{"formula": "wurtzite zinc sulfide", "measured": "a = 3.82, c = 6.26 Å (wurtzite, 300 K), density = 4.09 g/cm³ (wurtzite 2H, X-ray density)", "xc": "HSE06", "lattice parameter a [Å]": 3.830, "unit-cell parameter c [Å]": 6.276, "volumetric mass density [g/cm3]": 4.058, "avg. NN distance rNN [Å]": 2.347, "mean S–neighbor distance (4 nearest neighbors) [Å]": 2.348}